regular O atom (as a self-trapping site) near the interface of amorphous HfO2 on amorphous SiO2, 4.6 Å into the amorphous HfO2 from interface 2, at a site bonded to 2 Hf, Fermi level at the VBM of amorphous HfO2
functional: HISS
remark: one site in one model; not checked against measurements
E_f(+1) vs. as-built neutral site: -0.91 eV
E_f(0) vs. as-built neutral site: 0.00 eV

ordinary near-interface As–As bond in Al2O3/GaAs(001) (As-terminated substrate), 1.5 Å into the GaAs from interface 2, the lower As-terminated (001) face of GaAs against Al2O3, at a site bonded to 1 Al + 1 As + 2 Ga, Fermi level at the VBM of GaAs
functional: r²SCAN
remark: one site in one model; a charge may be bound only by the small cell; not checked against measurements
E_f(-1) vs. as-built neutral site: 0.97 eV

regular Si-Si bond adjacent to the SiO2-on-relaxed-Si0.75Ge0.25(001) interface, 0.5 Å into the Si0.75Ge0.25 from interface 1, at a site bonded to 1 Ge + 1 O + 2 Si, Fermi level at the VBM of Si0.75Ge0.25
functional: r²SCAN
remark: one site in one model; not checked against measurements
E_f(0) vs. as-built neutral site: 0.00 eV

regular O atom (as a self-trapping site) near the interface of amorphous Al2O3 on amorphous InGaZn4O7, 5.6 Å into the amorphous InGaZn4O7 from interface 1, at a site bonded to 1 In + 2 Zn, Fermi level at the VBM of amorphous InGaZn4O7
functional: HSE
remark: one site in one model; not checked against measurements
E_f(+1) vs. as-built neutral site: -0.18 eV
E_f(0) vs. as-built neutral site: 0.00 eV

regular N atom (as a self-trapping site) near the interface of SiO2 on Si3N4, 6.2 Å into the amorphous Si3N4 from interface 2, at a site bonded to 3 Si, Fermi level at the VBM of amorphous Si3N4
functional: r²SCAN
remark: one site in one model; not checked against measurements
E_f(0) vs. as-built neutral site: 0.00 eV

regular Hf atom (as a self-trapping site) near the interface of HfO2/nitrided SiO2 on Si(001), 3.3 Å into the amorphous HfO2 from interface 3, the second interface of SiO2 with HfO2, at a site bonded to 5 O, Fermi level at the VBM of Si
functional: HISS
remark: one site in one model; not checked against measurements
E_f(0) vs. as-built neutral site: 0.00 eV